DFT results

crystal; space group; system; method; remark; result
orthorhombic BSe; Fmm2; -; r2SCAN+rVV10; -; "hole mass (harmonic mean over directions) 0.643 m_e; median energy of the optical transitions 6.433 eV"
cubic CH₄; I4̄3m; at 0.5 GPa; rVV10; doubtful: two programs disagree under rVV10; hole mass (harmonic mean over directions) 1.715 m_e
rhombohedral TlZnN₃O₆; R3; on the lattice of CdTlN3O6; GGA-PBEsol; doubtful; hole mass (harmonic mean over directions) 1.508 m_e
orthorhombic C₅H₅BrClN; Pca2₁; at 2 GPa; rVV10; -; hole mass (harmonic mean over directions) 2.908 m_e